{"compound": "Pd4HfSc3", "space_group": "R-3m, No. 166", "system": "niobium-on-hafnium substitution, site fraction 1/4", "method": "r2SCAN", "DOS near E_F (about ±0.4 eV) [states/eV per atom]": 0.750}
{"compound": "ZnAu4PdMg2", "space_group": "P4/mmm, No. 123", "method": "TM", "DOS near E_F (about ±0.4 eV) [states/eV per atom]": 0.310}